Computed values

Formula & Space group & Case & Theory & Remark & Result \\
\hline
unsupported (112) nanosheet comprising 8 cationic layers of t-HfO$_2$ (P42/nmc) & - & indexed in a 3.6 × 3.6 × 5.2 Å basis, double-sided H$_2$O adsorption, 5 per side per 36 Å² cell & r²SCAN+rVV10 & not checked against measurements; the film left that phase as it relaxed, and what it became depends on the search; some molecules are loosely bound and turn easily; sensitive to the arrangement of H; the k-mesh can miss a band edge & mean ionization potential (IP) of the top and bottom surfaces 5.75 eV; mean electron affinity of the two faces 0.68 eV; calculated E$_{gap}$ (counting any surface states) 5.08 eV \\
OH-terminated amorphous SiO$_2$ (4.1 OH nm⁻²) & - & triethylaluminium adsorbed on a full inhibitor layer of (dimethylamino)trimethylsilane (bound by SiMe3(NMe2) + H* → SiC3H9* + C2H7N; 2.8 per nm²), surface cell area 1.45 nm² & r²SCAN+rVV10 & one patch of a glass that a learned potential made; the slab has a lower form & nearest-neighbor distance from the molecule's Al to inhibitor C 2.63 angstrom; h(Al) of the precursor above the uppermost heavy atom of the unperturbed layer 0.9 angstrom; Bader charge of the adsorbate 0.00 e \\
aqueous Si(NH$_2$)$_3$-CH$_2$SiH$_3$ + OH⁻ reaction (Si–C cleavage, SiCN cluster model) & - & extra explicit waters: 3, etchant: 1 M, mechanism: associative & r²SCAN-D4/SMD//B3LYP-D4 & this method missed its lab check & ΔG$_{RC}$ relative to isolated reactants (T = 25 °C) 22.2 kJ/mol; relative Gibbs energy of TS1 (Si-O formation, 25 °C, separated reactants taken as zero) 64.0 kJ/mol; Gibbs free energy of the intermediate (adduct) relative to the separated reactants at 25 °C 42.7 kJ/mol; ΔG$_{TS2}$ relative to the free reactants (Si-C breaking with H transfer, T = 25 °C) 98.6 kJ/mol; ΔG of the product complex vs. separated reactants (25 °C) -83.4 kJ/mol \\
gas-phase reaction InH2(OiPr) → InH(OiPr) + H & - & - & a collision-limit estimate on CCSD(T)//PBE0-D3(BJ) & not checked against measurements & upper-limit estimate of log10(k$_∞$ / s⁻¹) at T = 200 °C -15.9; upper-limit estimate of log10(k$_∞$ / s⁻¹) at T = 300 °C -10.3; upper-limit estimate of log10(k$_∞$ / s⁻¹) at T = 400 °C -6.3 \\
single Zn adatom on a free-standing pristine 1T-HfSe$_2$ monolayer & - & - & RPBE on r²SCAN+rVV10 geometries & not checked against measurements; may not be converged & ΔE‡ for passage through the sheet, relative to the landing site 2.77 eV \\
low-density a-InGaZnO$_4$ model with ρ = 5.53 g·cm⁻³ & - & O atom (bonded to 1 Ga and 2 Zn; 2.84 Å from the defect) at interstitial H (charge -1; as H on metal; nearest metals Ga at 1.6 Å, Zn at 1.7 Å, Ga at 3.1 Å, Ga at 3.1 Å and Ga at 3.1 Å) & r2SCAN meta-GGA & such values missed their lab check; a learned potential made the glass; usually not the lowest form at this charge & ¹⁷O quadrupole coupling constant (C_Q) 4.69 MHz; quadrupolar asymmetry parameter η$_Q$ 0.34 \\
clean (110) facet of Mo & - & reaction [O]* + Mo(CO)6 → [O]Mo(CO)5* + CO at a full inhibitor layer of butanoic acid (bound by nPrCOOH → C4H7O* + O* + ½ H2; 3.9 per nm²), less one molecule per cell,, 1.54 nm² surface unit cell, gas-phase pressure of 10 Pa & transition-state theory on optB88-vdW//r²SCAN+rVV10 & not checked against measurements; from a constrained structure, not a true saddle; with estimated vibrations & log10[k(250 °C)/s⁻¹] for the adsorbed precursor state reacting 3.8 \\
amorphous indium gallium zinc oxide with an atomic ratio of In:Ga:Zn = 3:1:1 & - & O atom (bonded to 2 In and 1 Ga; 3.84 Å from the defect) at an O vacancy holding one H (charge +1; as H on metal; the missing O was bonded to 3 In; nearest metals In at 2.1 Å, In at 2.1 Å, In at 2.1 Å, Ga at 3.5 Å and In at 3.8 Å) & r2SCAN meta-GGA & not checked against measurements; a learned potential made the glass; without the cell's charged background, about 0.2 eV higher per unit of positive charge; with the core hole its sign may differ & O 1s binding energy shift in the initial-state approximation, relative to the O mean in the pristine film 0.21 eV; O 1s binding energy shift without final-state effects, relative to the same atom in the absence of the defect -0.02 eV \\
cubic RuAl & #221 & chlorine atoms randomly occupying ruthenium lattice sites, 6% of Ru sites, equivalent to 2.8 per 100 total lattice sites & DFT (PBEsol) & - & atomic RMSD from ideal lattice sites 0.14 angstrom; largest principal strain against the perfect crystal at equal volume (in any cell, uncertain by up to 2 points) 0.1 % \\
Ga-Zn-O in the amorphous phase (Ga:Zn at. ratio 1:5) & - & O atom (bonded to 4 Zn; 3.90 Å from the defect) at an O vacancy (charge 0; the missing O was bonded to 4 Zn; nearest metals Zn at 1.5 Å, Zn at 1.6 Å, Zn at 2.3 Å, Zn at 2.4 Å and Zn at 3.6 Å) & LAK on r²SCAN geometries & such values missed their lab check; a learned potential made the glass & ¹⁷O quadrupole coupling constant (C_Q) -1.75 MHz \\
clean (0001) facet of Ru & - & reaction C2H5O* + H2 → EtOH + H* at a full inhibitor layer of ethanol (bound by EtOH → C2H5O* + ½ H2; 5.7 per nm²), 1.57 nm² surface unit cell, gas-phase pressure of 10 Pa & transition-state theory on rev-vdW-DF2//r²SCAN+rVV10 & r2SCAN+rVV10 missed its lab check on layers' densities and losses; a barrierless path may exist; a higher saddle may lie on the way; includes a rearrangement of the surface; the adsorbed molecule has a nearly broken bond & Arrhenius activation energy at 250 °C, relative to the adsorbed state 0.15 eV; log10[k(250 °C)/s⁻¹] for the adsorbed precursor state reacting 11.0 \\
gaseous SiMe3(CH2tBu) & - & name: trimethyl(neopentyl)silane & binary-encounter-Bethe (BEB) theory on Hartree-Fock orbitals with an ωB97M-V threshold & not checked against measurements & peak electron-impact total ionization cross section (TICS) 25.1 Å²; electron energy at the peak of the ionisation cross section 73 eV \\
hydrogen interstitial (H_i) in a-In-Ga-Zn-O with In:Ga:Zn = 1:1:2 & - & mean over samples, Fermi level at the conduction band minimum, against ½H$_2$ & HISS & a learned potential made the glass; the activation energy is too high, to judge by measurements & combined formation (lowest) and long-range migration energy, E$_f$ + E$_b$, in the +1 charge state 0.66 eV \\
the asymmetric 46.8° grain boundary (1 -12 8)/(14 -3 2) (Σ19) in fcc Rh & - & - & RPBE & not checked against measurements & grain boundary energy 1.24 J m-2 \\
rhombohedral BaTiO3 & R3m & Ge on Ti's site & r²SCAN with HSE06 band edges + a polaron self-interaction correction & a charge may not be stable; such peaks were too low in GaN & vertical emission energy for radiative electron capture by the +1 state 2.40 eV \\
the gas-phase ligand exchange SiH3N(CH3)2 + SiCl4 → SiH2ClN(CH3)2 + SiHCl3 & - & - & transition-state theory with Eckart tunneling on ωB97M-V//ωB97X-D3(BJ) & not checked against measurements & base-10 logarithm of the high-pressure-limit probability of reaction per collision at 100 °C -25.7; base-10 logarithm of the high-pressure-limit probability of reaction per collision at 200 °C -21.5; base-10 logarithm of the high-pressure-limit probability of reaction per collision at 300 °C -18.8; base-10 logarithm of the high-pressure-limit probability of reaction per collision at 400 °C -16.9 \\